Compound, Symmetry, System, Theory, Remark, Result
rutile SnO₂, -, "Ta(Sn)-V(Sn) pair, in its lowest form at each charge", DFT-HSE06, the supercell may bias an open shell's anisotropy; not checked against measurements, "change in defect formation energy at -1.5% volumetric strain under hydrostatic deformation, charge state -2, Fermi level at the VBM 117 meV; change in defect formation energy at +1.5% volumetric strain under hydrostatic deformation, charge state -2, Fermi level at the VBM -140 meV; change in defect formation energy at -2% biaxial strain in the (001) plane for charge state -2, with the Fermi level at the VBM 312 meV; change in defect formation energy at +2% biaxial strain in the (001) plane for charge state -2, with the Fermi level at the VBM -384 meV; strain-induced shift in formation energy for the lowest-energy defect orientation, uniaxial stress along [100], -1% strain, q = -2, EF = E_VBM 30 meV; strain-induced shift in formation energy for the lowest-energy defect orientation, uniaxial stress along [100], +1% strain, q = -2, EF = E_VBM -44 meV"
amorphous HfO₂ on an amorphous InGaZn₄O₇ substrate, -, Zn atom (bonded to 4 O at 1.94 to 2.19 Å; 2.5 Å from the defect's centre; 1.1 Å into the amorphous InGaZn4O7 from the interface) at an O vacancy with added H (charge +3; 1.0 Å into the amorphous HfO2 from the interface) in a stack, HSE06 ΔSCF, atoms' shifts narrowly missed their lab check; one small model of the interface; includes a wider rearrangement of the stack; atoms move off their sites; the passivant doesn't stay bonded at the defect, zinc 2p binding energy minus its average over the interior of the amorphous InGaZn₄O₇ lacking the defect 0.64 eV
(111) surface of germanium with every outermost atom terminated by a single hydrogen atom, -, "etch step (*Ge)GeHCl2 → *GeH + GeCl2(g) (GeCl2 leaving), 1.25 nm² cell", transition-state theory on HSE06-D3(BJ)//r2SCAN+rVV10 with a ωB97M-V cluster correction, r2SCAN+rVV10 missed its lab check on barriers, log10 of the first-order rate constant (s⁻¹) for crossing the reaction barrier at 25 °C -16.7; log10 of the first-order rate constant (s⁻¹) for crossing the reaction barrier at 250 °C -4.0; log10 of the first-order rate constant (s⁻¹) for crossing the reaction barrier at 600 °C 2.7
an extra O atom in amorphous Ti38B25N37, -, "mean over cells, without zero-point energy", DFT-r2SCAN, "not checked against measurements; a cell of the glass isn't fully settled; the settled glass's own saddles weren't calculated, which makes the barrier unsure; a most stable site has a host atom moved to another place, and a lower one may have been missed; a site's energy may be too low, if the glass itself settled; for H in metallic glasses such barriers are mostly above the measured ones; a learned potential made the glass", diffusion energy barrier 3.36 eV
the reaction Si3H8* → SiH3SiH2SiH2* + H* on Si-terminated CoSi2(111) precovered with 1.8 PF3 per nm², -, 1.12 nm² cell, harmonic transition-state theory on RPBE//rev-vdW-DF2, "the reactant is unbound in this method, so this means little", log10(kf/s⁻¹) at 200 °C 5.0; log10(kf/s⁻¹) at 300 °C 6.2; log10(kf/s⁻¹) at 400 °C 7.0
HfN, "Fm-3m, no. 225", "unsupported (110) film with a thickness of 0.64 nm, made, 4 atomic layers", DFT-r2SCAN, "magnetic here, unlike the bulk, perhaps spuriously; functionals differ widely on its moments", density of states at the Fermi level 0.327 states/(eV atom)
reaction AlH3(N(CH3)3)* → AlH3* + N(CH3)3* on Al-terminated RuAl(100) precovered with 13.0 F per nm², -, 1.07 nm² cell, harmonic transition-state theory on rev-vdW-DF2, "this method missed its lab check on clean surfaces' barriers; the surface itself rearranges; the layer rearranges into a higher form than its reference, and a lower one may exist; only an estimate, as no saddle converged; may be too fast, as any rise to the separated fragments isn't counted", "log10(sr) at 300 °C, with sr the reactive sticking coefficient without blocking by the layer -0.3"
HfO2, Pca21, "Ti on Hf's site, charge +1, spin 1/2, about C1 symmetry, nucleus: Ti with 7 O at 1.89 to 2.26 Å, part of the defect, 2.14 Å from the atom with the most spin", DFT-HSE06, "a lower, rearranged state exists; the electron may be partly the host's own", integrated spin magnetization in the atom's Voronoi volume -0.040 electrons; atomic s spin population ρs (PAW sphere) -0.002 electrons; spin-up minus spin-down p occupation in the atom's PAW sphere -0.003 electrons; d-projected spin magnetization within the atom's PAW sphere -0.038 electrons
conversion of adsorbed CH₃C(O)CHC(CH₂)O and adsorbed oxygen into adsorbed CH₂C(O)CHC(CH₂)O and adsorbed OH on Ir(100), -, -, optB88-vdW//rev-vdW-DF2, not checked against measurements, ΔEr (each adsorbed species calculated separately) -0.47 eV
C adatom on Mo(211), -, -, r2SCAN+rVV10, the slab's magnetism may be an artefact, "d_min(adatom–Mo) at the saddle point of the lowest-energy hopping path 1.91 Å; elevation above the unadsorbed surface's outermost atom at the activated state of the easiest hop 0.65 Å; q_Bader(TS), lowest-barrier hop -1.10 e; absolute Hirshfeld spin moment of the adatom at the saddle point of the easiest hop 0.01 μ_B"
"anatase TiO₂:Gd,H (1 Gd replacing Ti, 1 interstitial H, 16-formula-unit cell)", -, "lowest arrangement found, stress-free, space group Pm, the ideal anatase cell's axes a ≤ b", DFT-PBEsol, the same calculation in PBEsol on the r2SCAN+rVV10 structure missed its lab check, optical dielectric constant ε_opt (E ∥ a) 6.37; electronic dielectric constant ε∞ along b 6.46; high-frequency dielectric constant along c 5.94
amorphous In-Ga oxide (In:Ga = 1:5), -, "Ga atom (bonded to 4 O; to 5 O without the defect; 3.94 Å from the defect) at an O vacancy (charge 0; the missing O was bonded to 1 In and 2 Ga; nearest metals In at 1.4 Å, Ga at 1.5 Å, Ga at 2.5 Å, In at 3.4 Å and Ga at 3.6 Å)", DFT-r2SCAN, such values missed their lab check; a learned potential made the glass, ⁷¹Ga quadrupole coupling constant (C_Q) -12.7 MHz; quadrupolar asymmetry 0.55
ZnInGaO4, R3m, "Ag on In's site, ordered model, neutral, 2 unpaired electrons", DFT-HSE06, -, on-site IFC of Ag (softest axis) 13.1 eV/Å²; on-site force constant of Ag along the intermediate principal axis 18.9 eV/Å²; on-site force constant of Ag along the stiffest direction 18.9 eV/Å²
a-InGaZnO (In:Ga:Zn = 3:2:1), -, "O atom (neighbours Ga at 1.93 Å (which has 5 O), Ga at 1.95 Å (5 O), In at 2.27 Å (6 O), In at 2.47 Å (6 O)), defect-free, quenched sample 7, 1 eV broadening, energy scale calibrated to ZnO's measured peak", LAK with a full core hole on r2SCAN geometries, such values missed their lab check; a learned potential made the glass, "O K-edge onset energy (σ = 0.25 Mb) 531.81 eV; centroid energy of the O K-edge absorption spectrum between 528 and 548 eV 538.60 eV; X-ray absorption peak energy Ep (O K edge, 1st of 3 peaks) 533.7 eV; position of the 2nd of 3 oxygen K-edge absorption peaks 538.4 eV; energy of the 3rd of 3 absorption maxima at the oxygen K edge 541.9 eV"
a-InGaZnO (In:Ga:Zn = 3:1:2), -, "Zn atom (bonded to 4 O; 4.00 Å from the defect) at an O vacancy (charge 0; the missing O was bonded to 2 In, 1 Ga and 1 Zn; nearest metals In at 1.7 Å, Ga at 1.8 Å, In at 2.7 Å, Zn at 2.7 Å and Ga at 3.6 Å)", LAK on r2SCAN geometries, such values missed their lab check; a learned potential made the glass, ⁶⁷Zn C_Q -14.0 MHz
NbSi₂, "P6₂22, no. 180", "gold diffusion via vacancies, on Si's site, paired with a vacancy of Si", DFT-r2SCAN, this method missed its lab check, diffusion activation energy at constant vacancy concentration 0.66 eV
aqueous-phase attack of the OH⁻ ion that cleaves the Si–N bond of SiF₃-N(SiH₃)₂ (a cluster representing silicon nitride), -, "2 further explicit waters, etchant at 1 mol/L, associative path", LC-ωPBE-D3(BJ)/SMD//B3LYP-D4, "this method missed its lab check; no saddle was found, so a constrained structure stands in for it; in ωB97M-V/SMD it lies below a neighboring minimum, so is no barrier from that side", "first transition-state free energy with respect to infinitely separated reactants (silicon–oxygen bond formation and hydrogen transfer, 25 °C) 35.5 kJ mol⁻¹"
polar orthorhombic (Pca21) ZrO2 with Ba on 3.12% of the cation sites and W on 3.12% of the cation sites, -, "stress-free, one quasi-random Zr30BaWO64 cell", DFT (LDA), not checked against measurements, mean optical dielectric constant 5.57
clean (10-10)-oriented AlN surface, -, "C atom (bonded to 2 F and C) of intact adsorbed hexafluorobutadiene, coverage 1.08 per nm²", HSE06 ΔSCF on r2SCAN+rVV10 geometries, "its lab check passed, but had no case like this; at best metastable, as a reacted form is lower; less sure, as electrons probably drifted into a level that the hole pulls down", binding energy Eb of the carbon 1s level with respect to the vacuum level of the surface without adsorbates (calibrated to one measured line) 294.90 eV
Si adatom on the Si-terminated (101) surface of C11b WSi₂, -, "ideal cut, lowest-energy termination", RPBE, the same calculation in r2SCAN missed its lab check on pure metals' adatoms; this ideal face wouldn't be stable in equilibrium, migration energy barrier in the [010] direction 0.56 eV; hopping barrier across [010] 0.59 eV
OH-terminated amorphous Al₂O₃ (7.2 OH nm⁻²), -, "surface Al atom (bonded to 4 O; 3.0 Å below the adsorbate-free surface's top heavy atom) beside reacted ZrCp(NMe2)3 (turned into C11H24N3Zr (with H from the slab, on O)), coverage 0.45 per nm²", PBEsol ΔSCF on r2SCAN+rVV10 geometries, "its lab check passed, but had no case like this; one small patch, and a learned potential made the glass; the surface is metastable, as it has a lower form; its calibration, in a metal, may not carry over; other products may be lower", binding energy Eb of the aluminum 2p3/2 level with respect to the vacuum level of the surface without adsorbates (calibrated to one measured line) 79.16 eV
"H_i defect in amorphous In-Ga-Mg oxide, cation ratio In:Ga:Mg = 1:1:1", -, -, HSE06 (relaxed in HSE06), a learned potential made the glass; not checked against measurements; only 9 of 18 sites gave a value; a larger cell would probably lower r2SCAN's barrier at some sites, "inter-site standard deviation of the lowest single-step barrier, metal-bound H to hydroxyl, charge -1 0.56 eV"
clean (100)-oriented TiN surface, -, "surface Ti atom (bonded to 5 N, and to Si of the adsorbate; level with the adsorbate-free surface's top heavy atom) beside the adsorbed product of the step SiH3(NiPr2) → SiH3* + NiPr2*, coverage 0.86 per nm²", PBEsol ΔSCF on r2SCAN+rVV10 geometries, "its lab check passed, but had no case like this; its calibration, in a metal, may not carry over; the product may have lower forms", "EB(Ti 2p3/2) (EF = 0, calibrated to one experimental line) 454.83 eV"
a-InGaZnO (In:Ga:Zn = 1:1:2), -, "O atom (bonded to 2 In and 1 Ga; 2.80 Å from the defect) at an O vacancy holding one H (charge -1; as H on metal; the missing O was bonded to 2 In and 2 Zn; nearest metals Zn at 1.9 Å, In at 2.1 Å, Zn at 2.7 Å, In at 3.0 Å and Ga at 3.2 Å)", DFT-r2SCAN, "such values missed their lab check; a learned potential made the glass; metals trap two of the electrons, and in HSE06 such forms are almost never as stable as charge +1", C_Q(¹⁷O) 4.14 MHz; quadrupolar asymmetry 0.33
aqueous-phase F⁻ attack that cleaves the Si–N bond of the SiN_x model cluster SiF₃-N(SiH₃)₂, -, "1 further explicit water, etchant at 1 mol/L, associative path", LC-ωPBE-D3(BJ)/SMD//B3LYP-D4, "this method missed its lab check; with so few waters the separated reactants lie too high, so the etchant seems too reactive", "Gibbs free energy of association of the separated reactants into the reactant complex at 25 °C 32.3 kJ mol⁻¹; G_rel of the 1st intermediate (adduct, T = 25 °C, referenced to separated reactants) -70.6 kJ mol⁻¹; Gibbs free energy of TS2 (Si–O bond formation) relative to the separated reactants at 25 °C -38.7 kJ mol⁻¹; Gibbs free energy change from the separated reactants to the second intermediate, an adduct, at 25 °C -39.7 kJ mol⁻¹; free energy of the H-transfer transition state TS3 relative to the isolated reactants at 25 °C -0.6 kJ mol⁻¹; ΔG(INT3, adduct) vs. separated reactants at 25 °C -61.1 kJ mol⁻¹"
a-InGaZnO (In:Ga:Zn = 2:3:1), -, "O atom (neighbours Ga at 1.89 Å (which has 4 O), Zn at 2.02 Å (4 O), Zn at 2.04 Å (4 O), In at 2.13 Å (5 O); 2.64 Å from the defect) at an O vacancy (charge +2; the missing O was bonded to 2 In and 2 Ga; nearest metals Ga at 2.2 Å, In at 2.4 Å, In at 2.5 Å, Ga at 3.0 Å and Ga at 3.3 Å)", r2SCAN with half a core hole, such values missed their lab check; a learned potential made the glass, E_onset(with defect) − E_onset(without defect) for the same atom's O K-edge absorption -0.82 eV; shift of the intensity-weighted mean energy of the O K-edge absorption vs. the same atom with the defect absent -0.19 eV
amorphous Ga-Zn oxide (Ga:Zn = 1:1), -, "O atom (bonded to 1 Ga and 2 Zn at 1.83 to 1.91 Å), defect-free, quenched sample 3", r2SCAN with semicore states, such values missed their lab check; a learned potential made the glass, C_Q(¹⁷O) 6.10 MHz
shorted capacitor of wurtzite Al0.67Sc0.33N (0001) on Pt(111) and under Nb-ended NbN(111), -, "8 cation planes thick, ordered alloy with zigzag chains of the rarer cation, fcc Pt and rock-salt NbN strained to fit the film, abrupt single-domain model", spin-polarized r2SCAN+rVV10 on geometries relaxed without spin, not checked against measurements; the top electrode is strained by up to 5.0%, energy difference between polarization states (up minus down) 2.27 J/m2
amorphous Ga-Zn oxide (Ga:Zn = 1:5), -, "O atom (bonded to 5 Zn; 2.42 Å from the defect) at an O vacancy holding one H (charge +1; as H on metal; the missing O was bonded to 4 Zn; nearest metals Zn at 1.9 Å, Zn at 2.0 Å, Zn at 2.0 Å, Zn at 2.4 Å and Zn at 3.1 Å)", HSE06 on r2SCAN geometries, such values missed their lab check; a learned potential made the glass, C_Q(¹⁷O) 1.59 MHz
the gas-phase dissociative ionization e⁻ + LaEt2(OH) → LaEt2⁺ + OH + 2 e⁻, -, -, B2GP-PLYP-D3(BJ)//ωB97X-D3(BJ), not checked against measurements, thermochemical threshold Eth(0 K) 10.00 eV
m-ZrO₂, -, "Cl(O)-Sc(Zr) pair, charge +1, spin 1/2, on the O site with 3 Zr at a mean 2.09 Å, about C1 symmetry, nucleus: Zr with 7 O at 2.06 to 2.26 Å, 2.26 Å from the atom with the most spin", DFT-HSE06, this charge is never the stable one; the isotropic part lacks core polarization, ⁹¹Zr anisotropic hyperfine coupling constant b (A∥ = a + 2b) 0.38 MHz
interstitial hydrogen near the interface between Si₃N₄ and Si(111), -, "0.9 Å into the amorphous Si3N4 from interface 1, bonded to 1 N at charge +1, bonded to 1 N at charge -1, Fermi level at the VBM of Si, against H2 molecules", HISS, "one site in one model; the H stays a proton, with its electrons on the stack's own atoms; not checked against measurements", formation energy for a defect charge of 0 0.68 eV; formation energy for a defect charge of -1 1.93 eV